Simulation summary

| Formula | Case | Method | Remark | Stable charge with the Fermi level at the VBM of 4H-SiC [e] | Stable charge with the Fermi level at the CBM of 4H-SiC [e] |
|---|---|---|---|---|---|
| interstitial carbon close to the interface of SiO2 with the (1-100) face of 4H-SiC | in a-SiO2, 5.7 Å from interface 1, bonded to 1 O + 1 Si for q = +2 and 1 O + 2 Si for q = -2 | HISS | one site in one model; shallow levels aren't counted; includes a wider rearrangement of the stack | 2 | 0.00 |